r²SCAN+D3(BJ) run on C26H26Br2N2Te3 in P-1 finished: electron effective mass = 1.65 mₑ
rev-vdW-DF2 run on GaAlSe3 in Cmc21 finished: electron effective mass = 0.13 mₑ
GGA-PBEsol run on TlBiCl6 in R-3m finished: electron effective mass = 0.47 mₑ
HSE06 hybrid DFT run on Cs3NbO8 in I-42m, on the lattice of Rb3NbO8 finished: electron effective mass = 1.67 mₑ